Calculated properties

| Crystal | Symmetry | Case | Method | Remark | Surface energy [J/m2] |
|---|---|---|---|---|---|
| (100) IrPd3 surface | I4/mmm | 3.9 Å film | DFT-HSE06 | doubtful: it includes the strain energy of another functional's geometry | 1.76 |